MS-PBEl gives MnBiCu2Se4 (I-42m) (with the lattice vectors of Cu2InMnSe4) a net magnetic moment μ of 0.50 μB per atom.